DFT results

HSE06 run on orthorhombic Ag2GeS2Te [Cmc21], +3% shear strain between [010] and [001] finished: lowest zone-center optical phonon frequency (negative if imaginary) = 29.52 cm-1
SevenNet-l3i5 (machine-learned potential) run on Bi2CrInO6 [R3] finished: lowest zone-center optical phonon frequency (negative if imaginary) = 78.12 cm-1
vdW-DF3-opt2 run on MgCu3S2Te2 [R3m] finished: average DOS within approximately ±0.2 eV of the Fermi level = 0.557 states/eV per atom
MACE-MPA-0 (machine-learned potential) run on rhombohedral Sc2RuCo3 [R-3m] finished: V/N = 14.4 Å3/atom
PET-OMat-S (machine-learned potential) run on rhombohedral Cu4SnSb10 [R3m] finished: G_Hill = 15.82 GPa, E_VRH = 40.84 GPa, single-crystal elastic constant C11 = 58.06 GPa, single-crystal elastic constant C12 = 22.00 GPa, single-crystal elastic constant C13 = 18.17 GPa, single-crystal elastic constant C33 = 60.24 GPa
r2SCAN run on AgCuIn2Se2S2 [P1] finished: CBM effective mass = 0.07 m₀
r2SCAN run on Hg4ZnSeTe4 [R3m] finished: V/N = 32.9 Å3/atom
MACE-MPA-0+D3(BJ) (machine-learned potential) run on InGa4As2Sb3 [Imm2], +1% biaxial strain in the (001) plane finished: lowest zone-center optical phonon frequency (negative if imaginary) = 42.89 cm-1